{"compound": "Er2Sn2O7", "space_group": "Fd-3m", "method": "DFT-r2SCAN", "electronic permittivity": 4.01, "ionic permittivity": 15.2, "refractive index": 2.00, "birefringence": 0.000, "reflectance below the gap": 0.111, "electronic polarisability [Å³ per formula unit]": 16.5}
{"compound": "γ-yttrium disilicate", "space_group": "P2₁/c, monoclinic", "method": "DFT-HSE06", "electronic permittivity": 2.97, "refractive index": 1.72, "birefringence": 0.051, "reflectance below the gap": 0.071, "electronic polarisability [Å³ per formula unit]": 13.4, "experiment": "Y2Si2O7 (phase not stated): refractive index 1.738 (at 589 nm, middle principal value)"}
{"compound": "HgCdS2", "space_group": "P-4m2", "method": "r2SCAN and r2SCAN+rVV10", "electronic permittivity": 7.36, "ionic permittivity": 7.60, "refractive index": 2.71, "birefringence": 0.033, "reflectance below the gap": 0.213, "electronic polarisability [Å³ per formula unit]": 16.4}
{"compound": "Ni6O7", "space_group": "P-1", "method": "DFT-HSE06", "electronic permittivity": 6.27, "refractive index": 2.50, "birefringence": 0.344, "reflectance below the gap": 0.184, "electronic polarisability [Å³ per formula unit]": 18.9}
{"compound": "ZnPrCsTe₃", "space_group": "Cmcm, orthorhombic", "method": "r2SCAN and r2SCAN+rVV10", "electronic permittivity": 6.14, "ionic permittivity": 6.09, "refractive index": 2.48, "birefringence": 0.432, "reflectance below the gap": 0.181, "electronic polarisability [Å³ per formula unit]": 33.9}
{"compound": "ReSr₂LiN₄", "space_group": "P2₁/m, monoclinic", "method": "DFT-r2SCAN", "electronic permittivity": 4.87, "ionic permittivity": 8.27, "refractive index": 2.21, "birefringence": 0.020, "reflectance below the gap": 0.142, "electronic polarisability [Å³ per formula unit]": 16.0}
{"compound": "Sr₆TeSe₅", "space_group": "C2/m, monoclinic", "method": "r2SCAN and r2SCAN+rVV10", "electronic permittivity": 4.85, "ionic permittivity": 5.56, "refractive index": 2.20, "birefringence": 0.001, "reflectance below the gap": 0.141, "electronic polarisability [Å³ per formula unit]": 50.7}
{"compound": "lithium triniobate", "space_group": "Cmcm, orthorhombic", "method": "DFT-HSE06", "electronic permittivity": 3.64, "refractive index": 1.91, "birefringence": 0.208, "reflectance below the gap": 0.098, "electronic polarisability [Å³ per formula unit]": 19.4}
{"compound": "SrBiTeO6", "space_group": "P-31c", "method": "DFT-HSE06", "electronic permittivity": 3.94, "refractive index": 1.98, "birefringence": 0.374, "reflectance below the gap": 0.109, "electronic polarisability [Å³ per formula unit]": 16.6}
{"compound": "InCu₂YBa₂O₇", "space_group": "P4/mmm, tetragonal", "method": "r2SCAN and HSE06", "remark": "has imaginary modes", "electronic permittivity": 4.65, "refractive index": 2.16, "birefringence": 0.150, "reflectance below the gap": 0.134, "electronic polarisability [Å³ per formula unit]": 24.1, "highest polar longitudinal frequency [cm-1]": 682}
{"compound": "Ni3B7O13I", "space_group": "F-43c", "method": "DFT-HSE06", "electronic permittivity": 3.78, "refractive index": 1.94, "birefringence": 0.000, "reflectance below the gap": 0.103, "electronic polarisability [Å³ per formula unit]": 25.1}
{"compound": "spinel zinc cobaltite", "method": "DFT-HSE06", "electronic permittivity": 5.26, "refractive index": 2.29, "birefringence": 0.000, "reflectance below the gap": 0.154, "electronic polarisability [Å³ per formula unit]": 9.20}
{"compound": "InS", "space_group": "R3m", "method": "DFT-HSE06", "electronic permittivity": 9.57, "refractive index": 3.09, "birefringence": 0.164, "reflectance below the gap": 0.262, "electronic polarisability [Å³ per formula unit]": 8.55}
{"compound": "FeSnB₂O₆", "space_group": "P1̄, triclinic", "method": "r2SCAN+U and HSE06", "electronic permittivity": 3.37, "ionic permittivity": 5.11, "refractive index": 1.84, "birefringence": 0.113, "reflectance below the gap": 0.087, "electronic polarisability [Å³ per formula unit]": 10.4}
{"compound": "Ge₃Sb₄O₁₂", "space_group": "I4̄3d, cubic", "method": "DFT-HSE06", "electronic permittivity": 3.69, "refractive index": 1.92, "birefringence": 0.000, "reflectance below the gap": 0.099, "electronic polarisability [Å³ per formula unit]": 33.1}
{"compound": "Li8SnO6", "space_group": "R-3", "method": "DFT-HSE06", "electronic permittivity": 3.00, "refractive index": 1.73, "birefringence": 0.017, "reflectance below the gap": 0.072, "electronic polarisability [Å³ per formula unit]": 12.4}
{"compound": "Pb₂LiB₅O₁₀", "space_group": "P2₁/m, monoclinic", "method": "DFT-HSE06", "electronic permittivity": 3.26, "refractive index": 1.80, "birefringence": 0.042, "reflectance below the gap": 0.082, "electronic polarisability [Å³ per formula unit]": 20.9}
{"compound": "Ba3WO6", "space_group": "C2/m", "method": "DFT-HSE06", "electronic permittivity": 3.97, "refractive index": 1.99, "birefringence": 0.009, "reflectance below the gap": 0.110, "electronic polarisability [Å³ per formula unit]": 20.1}
{"compound": "wurtzite magnesium telluride", "method": "r2SCAN and r2SCAN+rVV10", "electronic permittivity": 4.96, "ionic permittivity": 2.27, "refractive index": 2.23, "birefringence": 0.022, "reflectance below the gap": 0.144, "electronic polarisability [Å³ per formula unit]": 9.08}
{"compound": "GaBi₃S₆", "space_group": "Cmc2₁, orthorhombic", "method": "r2SCAN and r2SCAN+rVV10", "electronic permittivity": 11.0, "ionic permittivity": 52.3, "refractive index": 3.32, "birefringence": 0.088, "reflectance below the gap": 0.288, "electronic polarisability [Å³ per formula unit]": 44.8}
{"compound": "lanthanum(III) molybdate", "space_group": "C2/c, monoclinic", "method": "DFT-HSE06", "electronic permittivity": 3.64, "refractive index": 1.91, "birefringence": 0.012, "reflectance below the gap": 0.097, "electronic polarisability [Å³ per formula unit]": 28.9}
{"compound": "Ru₂CaO₆", "space_group": "Pnma, orthorhombic", "method": "DFT-HSE06", "electronic permittivity": 9.90, "refractive index": 3.15, "birefringence": 0.452, "reflectance below the gap": 0.268, "electronic polarisability [Å³ per formula unit]": 18.6}
{"compound": "scandium(III) sulfide", "space_group": "Fddd, orthorhombic", "method": "DFT-r2SCAN", "electronic permittivity": 7.12, "ionic permittivity": 12.5, "refractive index": 2.67, "birefringence": 0.036, "reflectance below the gap": 0.207, "electronic polarisability [Å³ per formula unit]": 17.1}
{"compound": "AgSbF6", "space_group": "Ia-3", "method": "DFT-HSE06", "electronic permittivity": 2.28, "refractive index": 1.51, "birefringence": 0.000, "reflectance below the gap": 0.041, "electronic polarisability [Å³ per formula unit]": 8.18}